Computed values

r²SCAN gives InGa(BO3)2 [R-3] a formation energy per atom of -2.32 eV per atom.